Calculated properties

LAK on r²SCAN geometries gives an In atom (neighbours O at 2.12, 2.12, 2.13, 2.19, 2.49 and 2.52 Å; nearest metal Zn at 3.00 Å; 4.62 Å from the defect) at an O vacancy (charge +1; the missing O was bonded to 2 In and 1 Ga; nearest metals In at 2.0 Å, Ga at 2.0 Å, In at 2.1 Å, Ga at 3.3 Å and Zn at 3.5 Å) in InGaZnO₄ quenched into the amorphous state at 3 K ps⁻¹ (remark: not checked against measurements; a learned potential made the glass; it may ionize in a larger cell; the isotropic part lacks core polarization; this form is never the stable one in HSE06) an A_iso(¹¹⁵In) of 73.6 MHz, a ¹¹⁵In hyperfine coupling tensor principal component (smallest in magnitude) of 72.0 MHz, a principal hyperfine parameter Aii of ¹¹⁵In (second largest in magnitude) of 72.2 MHz and a largest-magnitude principal value of the ¹¹⁵In hyperfine tensor of 76.6 MHz.